First-principles data

[r2SCAN+rVV10] SrInAlS4 in Cmcm: avg. Bader vol. (Sr) = 18.7 Å^3, avg. Bader vol. (In) = 19.3 Å^3, avg. Bader vol. (Al) = 5.3 Å^3, avg. Bader vol. (S) = 34.3 Å^3
[DFT-r2SCAN] ScTi5 in P-62m: avg. Bader vol. (Sc) = 12.8 Å^3, avg. Bader vol. (Ti) = 19.3 Å^3
[DFT-r2SCAN] Sr3AgAu3 in C2/m: avg. Bader vol. (Sr) = 20.8 Å^3, avg. Bader vol. (Ag) = 25.4 Å^3, avg. Bader vol. (Au) = 35.5 Å^3
[DFT-r2SCAN] Ba8In2Ga in C2/m: avg. Bader vol. (Ba) = 39.1 Å^3, avg. Bader vol. (In) = 65.1 Å^3, avg. Bader vol. (Ga) = 61.3 Å^3